First-principles data

AlCrO3 (space group R3c) by r2SCAN+U => calculated direct gap E_g^dir 3.27 eV
CuRhRuZr6 (space group I4cm) by PBE => cell volume per atom 20 Å³ per atom
Co2Fe3K5O10 (space group I-4) by r2SCAN+U => theoretical density 3.47 g/cc, decomposition energy (negative if stable) 9 meV/atom
Ni3Pb2S2 (space group R-3m) by PBE => calculated band gap E_g 0.0 eV